Calculated properties

Crystal & Space group & Theory & Remark & Result \\
\hline
V3MoS6 & P6322 & r2SCAN & - & Fermi-level density of states 0.029 per eV per atom \\
LaRu$_2$P & Cmcm & r2SCAN & metallic, and in good metals electrons carry most of the heat & Pugh's ductility index (B/G) 2.34; longitudinal wave speed c$_L$ 5.17 km/s; transverse elastic wave velocity v$_t$ 2.70 km/s; average sound velocity 3.02 km/s; T$_{Debye}$ 341 K; κ$_L$,min 0.85 W/(m·K) \\
PuTiO$_3$Cl & C2/m & r²SCAN+U & - & magnitude of C$_Q$(Cl) 4.14 MHz; highest NQR transition frequency for Cl 2.09 MHz \\
TaMn$_4$Al & F-43m & r2SCAN & - & Ta-site V$_{zz}$ -3.69 ×10²¹ V/m²; Ta quadrupolar asymmetry parameter η$_Q$ 0.00; magnitude of C$_Q$(Ta) 283 MHz; highest NQR transition frequency for Ta 60.6 MHz; Mn-site V$_{zz}$ -3.00 ×10²¹ V/m²; Mn quadrupolar asymmetry parameter η$_Q$ 0.84 \\
InGa$_4$S$_7$ & Pmn2$_1$ & r²SCAN+rVV10 & - & Ga–S nearest-neighbor distance 2.21 angstrom; In–S nearest-neighbor distance 2.60 angstrom \\
BaAu$_{11}$Ge & C2/m & r2SCAN & - & Au–Ge nearest-neighbor distance 2.55 angstrom; nearest-neighbour Au–Au distance 2.78 angstrom; Ba–Au nearest-neighbor distance 3.45 angstrom \\
ordered Sc$_2$Te$_{2.5}$S$_{0.5}$ & C2/m & r²SCAN+rVV10 & - & S-site V$_{zz}$ -1.55 ×10²¹ V/m²; S quadrupolar asymmetry parameter η$_Q$ 0.47; magnitude of C$_Q$(S) 2.60 MHz; highest NQR transition frequency for S 1.35 MHz \\
Mn2NiPtSb2 & R3m & r2SCAN & - & Mn 3d orbital occupancy per atom 5.5; DOS-weighted average of E − E$_F$ over occupied Mn 3d states -3.08 eV; Ni 3d orbital occupancy per atom 9.0; DOS-weighted average of E − E$_F$ over occupied Ni 3d states -2.14 eV; Pt 5d orbital occupancy per atom 9.1; DOS-weighted average of E − E$_F$ over occupied Pt 5d states -4.05 eV \\